{"compound": "Mg₆AsPN₂", "space_group": "R32", "system": "selenium at the nitrogen position", "method": "a hydrogen-like model (on r2SCAN+rVV10's band mass)", "remark": "a hydrogen-like estimate", "ionisation energy of the Se donor (E_CBM − ED) from HSE06 [eV]": 0.01, "HSE06-calculated depth ΔE of the deepest defect level from the closer of Ec and Ev [eV]": 0.01}
{"compound": "anti-Ruddlesden–Popper Ca₄As₂O", "space_group": "I4/mmm", "system": "selenium at the arsenic position", "method": "a hydrogen-like model (on r2SCAN+rVV10's band mass)", "remark": "a hydrogen-like estimate", "ionisation energy of the Se donor (E_CBM − ED) from HSE06 [eV]": 0.01, "HSE06-calculated depth ΔE of the deepest defect level from the closer of Ec and Ev [eV]": 0.01}